crystal & symmetry & case & functional & principal ¹³C hyperfine value (smallest in size) [MHz] & principal ¹³C hyperfine value (middle in size) [MHz] & principal ¹³C hyperfine value (largest in size) [MHz] & core-polarization part of the isotropic ¹³C hyperfine coupling [MHz] \\
\hline
β-Si3N4 & P63/m & C on N's site next to a vacancy of N, charge -1, spin 1/2, on the N site with 3 Si at a mean 1.73 Å and the N site with 3 Si at a mean 1.74 Å, about Cs symmetry, nucleus: C with 3 Si at 1.78 Å, part of the defect, 2.87 Å from the atom with the most spin & hybrid DFT (HSE06) & 0.21 & -1.75 & -2.59 & -0.55 \\
cubic diamond (carbon) & - & vacancy–H defect pair (V$_{C}$–H$_{i}$), charge -1, spin 1, about C3v symmetry, nucleus: C with 4 C at 1.53 to 1.54 Å, 2.43 Å from the atom with the most spin, mean of 3 alike & hybrid DFT (HSE06) & 11.2 & 11.4 & 16.8 & -1.66 \\